| formula | system | theory | remark | result |
|---|---|---|---|---|
| germanium (100) surface (2×1) whose dimers each carry one hydrogen atom and one OH group, with all the groups on the same side of the row | surface O atom (bonded to Ge, and to Al of the adsorbate; 0.1 Å above the adsorbate-free surface's top heavy atom) beside the adsorbed product of the step O-H* + AlCl3 → O-AlCl2* + HCl, adsorption density 0.78 nm⁻² | r²SCAN ΔSCF on r²SCAN+rVV10 geometries | its lab check passed, but had no case like this; the product may have lower forms | core-level O 1s binding energy (from the vacuum level of the adsorbate-free surface, calibrated to one measured line) 534.65 eV |
| bare (101) surface of anatase TiO2 | surface O atom (bonded to 2 Ti, and to Ti of the adsorbate; level with the adsorbate-free surface's top heavy atom; one of 2 alike) beside intact adsorbed TiCl4, adsorption density 0.86 nm⁻² | PBEsol ΔSCF on r²SCAN+rVV10 geometries | its lab check passed, but had no case like this | core-level O 1s binding energy (from the vacuum level of the adsorbate-free surface, calibrated to one measured line) 535.83 eV; core-level O 1s binding-energy shift (relative to the substrate's own line) 0.16 eV |
| hydroxylated wurtzite ZnO(0001) (5.6 bridging OH/nm²) | surface O atom (bonded to H and Zn, and to Sn of the adsorbate; donating an H bond to O; 0.6 Å above the adsorbate-free surface's top heavy atom) beside the adsorbed product of the step O-SnMe(NMe2)2* + H2O → O-SnMe(NMe2)(OH)* + HNMe2 (earlier: SnMe(NMe2)3 binds at O-H and loses NMe2 as HNMe2), adsorption density 0.92 nm⁻² | r²SCAN ΔSCF on r²SCAN+rVV10 geometries | its lab check passed, but had no case like this; the slab has an unscreened polarization field; the slab's own field lowers the top's lines by roughly 0.2 eV against the substrate's; the product may have lower forms | core-level O 1s binding energy (from the vacuum level of the adsorbate-free surface, calibrated to one measured line) 534.37 eV; core-level O 1s binding-energy shift (relative to the substrate's own line) 1.09 eV; initial-state part of the O 1s shift (relative to the substrate's own line) 0.18 eV |
| hydroxylated β-Ga2O3(010), with 5.8 terminal OH and 5.8 bridging OH per nm² | surface O atom (bonded to H and Ga, and to Sn of the adsorbate; donating an H bond to O; 0.5 Å below the adsorbate-free surface's top heavy atom) beside the adsorbed product of the step O-Sn(NMe2)3* + H2O → O-Sn(NMe2)2(OH)* + HNMe2 (earlier: Sn(NMe2)4 binds at O-H and loses NMe2 as HNMe2), coverage 0.73 per nm² | PBEsol ΔSCF on r²SCAN+rVV10 geometries | its lab check passed, but had no case like this; the product may have lower forms | core-level O 1s binding energy (from the vacuum level of the adsorbate-free surface, calibrated to one measured line) 536.73 eV; core-level O 1s binding-energy shift (relative to the substrate's own line) 0.96 eV |
| Si0.5Ge0.5(100)-(2×1):Cl with one Cl per dimer atom | O atom (bonded to Si and Ge of the surface) of reacted RuO4 (split into O2Ru (on Ge and Si), O (on Ge and Si) and O (on Si)), adsorption density 0.82 nm⁻² | r²SCAN ΔSCF on r²SCAN+rVV10 geometries | its lab check passed, but had no case like this; one random arrangement of the alloy; other products may be lower | core-level O 1s binding energy (from the vacuum level of the adsorbate-free surface, calibrated to one measured line) 536.58 eV |
| hydroxylated (001) surface of monoclinic HfO2 with 7.6 bridging OH groups per nm² | surface O atom (bonded to Mo of the adsorbate; 4.3 Å above the adsorbate-free surface's top heavy atom) beside reacted MoF6 (split into F5MoO (with O from the slab, on Hf) and F (on Hf)), adsorption density 0.95 nm⁻² | PBEsol ΔSCF on r²SCAN+rVV10 geometries | its lab check passed, but had no case like this; other products may be lower; less sure, as electrons probably drifted into a level that the hole pulls down | core-level O 1s binding energy (from the vacuum level of the adsorbate-free surface, calibrated to one measured line) 537.41 eV; core-level O 1s binding-energy shift (relative to the substrate's own line) 2.01 eV |
| clean monoclinic ZrO2(-111) surface | surface O atom (bonded to 2 Zr, and to W of the adsorbate; 0.1 Å below the adsorbate-free surface's top heavy atom) beside the adsorbed product of the step WF5* → WF4* + F* (earlier: WF6 dissociates at its bond to F), adsorption density 0.75 nm⁻² | PBEsol ΔSCF on r²SCAN+rVV10 geometries | its lab check passed, but had no case like this; the product may have lower forms | core-level O 1s binding energy (from the vacuum level of the adsorbate-free surface, calibrated to one measured line) 536.46 eV; core-level O 1s binding-energy shift (relative to the substrate's own line) 1.12 eV |
| amorphous InGaZnO4 with 6.9 OH per nm² | surface O atom (bonded to Zn and 2 Ga, and to Ta of the adsorbate; 0.6 Å below the adsorbate-free surface's top heavy atom) beside the adsorbed product of the step O-H* + O-Ta(NtBu)(NEt2)2* → (O)2Ta(NtBu)(NEt2)* + HNEt2 (earlier: Ta(NtBu)(NEt2)3 binds at O-H and loses NEt2 as HNEt2), coverage 0.86 per nm² | HSE06 ΔSCF on r²SCAN+rVV10 geometries | its lab check passed, but had no case like this; one small patch, and a learned potential made the glass; the surface is metastable, as it has a lower form; the product may have lower forms | core-level O 1s binding energy (from the vacuum level of the adsorbate-free surface, calibrated to one measured line) 535.02 eV; core-level O 1s binding-energy shift (relative to the substrate's own line) 0.48 eV |